1. Sr3Al2Sn2 [Immm]: DFT-r2SCAN temperature coefficient of resistance (TCR) at 300 K 0.35 % per K, electrical resistivity at 77 K 14 μΩ·cm, 8 nm wire resistivity at 300 K along the best of three axes 73 μΩ·cm, current-weighted electron mean free path at 300 K 6.7 nm, τ_Drude (300 K) 12 fs, κ_el at 300 K from the Wiedemann–Franz relation 9.3 W m-1 K-1
2. ordered W0.75Mo0.25Te2 [P-6m2], hole carriers: r2SCAN with spin–orbit coupling (remark: The undoped crystal's own electrons and holes change the coefficient by 10 μV/K or more up to 10¹⁸ per cm³ at 600 K and up to 10¹⁹ at 900 K, and the second set's often at heavier doping and lower temperature too. Those values hang on the gap, and on giving electrons and holes the same relaxation time. r2SCAN usually makes a gap too narrow) thermoelectric power at 300 K and a carrier density of 1e+18 cm⁻³ 469 uV/K, thermoelectric power at 300 K and a carrier density of 1e+19 cm⁻³ 275 uV/K, thermoelectric power at 300 K and a carrier density of 1e+20 cm⁻³ 103 uV/K, thermoelectric power at 300 K and a carrier density of 1e+21 cm⁻³ 33 uV/K
3. thorium nitride bromide [P4/nmm], 600 K: r2SCAN+rVV10 frequency at 50% cumulative lattice thermal conductivity 74 cm-1, frequency at 90% cumulative lattice thermal conductivity 450 cm-1
4. MnInCr2O6 [P1]: r2SCAN+U √⟨u_a²⟩ of Mn at 298 K 0.057 Å, b-axis RMS displacement of Mn at 298 K 0.058 Å, rms displacement of Mn along c at 298 K 0.059 Å, √⟨u_a²⟩ of In at 298 K 0.061 Å, b-axis RMS displacement of In at 298 K 0.060 Å, rms displacement of In along c at 298 K 0.064 Å
5. barium magnesium tantalum oxide [P-3m1], CB electrons: HSE06 with spin–orbit coupling thermoelectric power at 900 K and a carrier density of 1e+18 cm⁻³ -698 uV/K, thermoelectric power at 900 K and a carrier density of 1e+19 cm⁻³ -500 uV/K, thermoelectric power at 900 K and a carrier density of 1e+20 cm⁻³ -312 uV/K, thermoelectric power at 900 K and a carrier density of 1e+21 cm⁻³ -156 uV/K
6. ordered BeGe0.5Si0.5As2 [I-4]: DFT-r2SCAN mean LO phonon frequency ω_LO 43 meV
7. BaSi7N10 [Pc]: DFT-r2SCAN single-crystal elastic constant C46 -15.6 GPa
8. Ti4V2O9 [Cc]: r2SCAN+U closest Ti–O contact distance 1.89 Å, closest V–O contact distance 2.08 Å